gaseous WO2(NH2)2⁺, doublet, cation of: diamidodioxotungsten; ωB97X-D3(BJ); O-W-O bond angle 113 degrees